{"formula": "a-(In₂O₃)₀.₃₂₉(ZnO)₀.₃₇₈(ZrO₂)₀.₂₂₄(Ga₂O₃)₀.₀₇", "xc": "r2SCAN+rVV10", "remark": "a learned potential made the glass", "density [g/cm³]": 6.178, "Young's modulus [GPa]": 114, "mean coordination of the cations": 5.22, "mean bond length [Å]": 2.087, "formation energy [eV/atom]": -2.10}
{"formula": "a-Ge₅Sb₄₁Te₅₄", "xc": "r2SCAN with HSE06's shift", "remark": "a learned potential made the glass", "refractive index at 1550 nm": 5.090}
{"formula": "a-(SiO₂)₀.₇₁₄(MgO)₀.₂₀₅(P₂O₅)₀.₀₈₁", "xc": "r2SCAN", "remark": "a learned potential made the glass", "static dielectric constant": 4.52}
{"formula": "a-(HfO₂)₀.₈₂(Al₂O₃)₀.₁₂₄(TiO₂)₀.₀₅₆", "xc": "r2SCAN with HSE06's shift", "remark": "a learned potential made the glass", "calculated Tauc gap [eV]": 4.62, "refractive index at 633 nm": 2.037}